Computed values

[r²SCAN] RhIrO4 [I41md]: DOS at the Fermi level = 0.54 per eV per atom
[r2SCAN+rVV10] C7H14INaO6 [C2221]: principal EFG component Vzz at the Na site = -0.57 ×10²¹ V/m², asymmetry parameter of the electric field gradient at Na = 0.99, size of the Na NMR quadrupolar coupling CQ = 1.45 MHz, highest zero-field quadrupole resonance frequency of the Na nuclei = 0.832 MHz, principal EFG component Vzz at the I site = -8.03 ×10²¹ V/m², asymmetry parameter of the electric field gradient at I = 0.53
[r²SCAN] Hf2TaGa2 [P4/mbm] (remark: metallic, and in good metals electrons carry most of the heat): Pugh ratio (K/G) = 1.52, longitudinal sound velocity = 4.73 km/s, speed of sound (transverse waves) = 2.80 km/s, mean sound velocity vm = 3.10 km/s, Debye temperature TD = 351 K, minimum lattice thermal conductivity κ_min = 0.83 W/m·K
[r²SCAN] CaZrNbIr2 [I-4m2]: Bader partial charge averaged over Ca sites = 1.41 e, Bader partial charge averaged over Zr sites = 1.53 e, Bader partial charge averaged over Nb sites = 1.08 e, Bader partial charge averaged over Ir sites = -2.01 e